Simulation summary

DFT (r2SCAN) gives Na3Pb2TcO6 (C2/m) a formation energy from the elements of -1.50 eV per atom. r²SCAN+rVV10 predicts that Cs2CuMgCl5 (Cmc2_1) has a formation energy from the elements of -1.91 eV per atom. r²SCAN+rVV10 predicts that Ag2PbHgCl6 (R3) has a formation energy from the elements of -0.92 eV per atom. r²SCAN+rVV10 predicts that RbAg2YCl6 (R3) has a formation energy from the elements of -1.79 eV per atom. DFT (r2SCAN) predicts that LaAg8Ga4 (I4/mmm) has a formation energy from the elements of -0.17 eV per atom. DFT (r2SCAN) predicts that Y2Au2Sn (P4/mbm) has a formation energy from the elements of -0.92 eV per atom. DFT (r2SCAN) predicts that Sc2RhZn16 (R3m) has a formation energy from the elements of -0.26 eV per atom. DFT (r2SCAN) predicts that ScB4 (P4/mbm) has a formation energy from the elements of -0.53 eV per atom. DFT (r2SCAN) gives Zr2TiNi4As4 (Pm) a formation energy from the elements of -0.82 eV per atom. DFT (r2SCAN) gives KNaSeO3 (P-3m1) a formation energy from the elements of -1.60 eV per atom. DFT (r2SCAN) gives Mg2Pt3Al (Cmmm) a formation energy from the elements of -1.00 eV per atom. DFT (r2SCAN) gives RbAgO (I4/mmm) a formation energy from the elements of -0.86 eV per atom.